## C12H9BrN2O2S in P-1, No. 2
r2SCAN+rVV10 results
electron effective mass at 2° from the c axis: 1.6 m₀
electron effective mass m_e* at 13° to [110]: 16 m₀

## BiY2F11 in Ibam, No. 72
r2SCAN meta-GGA results
Y 4d PDOS per atom integrated over occupied states: 0.9
barycentre of the filled part of the Y 4d band referenced to the valence band edge E_v: -2.45 eV
Bi 6s PDOS per atom integrated over occupied states: 1.0
barycentre of the filled part of the Bi 6s band referenced to the valence band edge E_v: -8.82 eV
Bi 6p PDOS per atom integrated over occupied states: 0.8
barycentre of the filled part of the Bi 6p band referenced to the valence band edge E_v: -4.48 eV

## LiCd2Se2O7H in P21/c, No. 14
r2SCAN meta-GGA results
magnitude of C_Q(H): 0.287 MHz
position of the highest-frequency peak in the hydrogen NQR spectrum: 0.217 MHz

## VSeI in I-4m2, No. 119
r2SCAN+rVV10 results
I-site V_zz: -15.8 ×10²¹ V/m²
asymmetry parameter of the electric field gradient at I: 0.03
magnitude of C_Q(I): 263 MHz
position of the highest-frequency peak in the iodine NQR spectrum: 79.0 MHz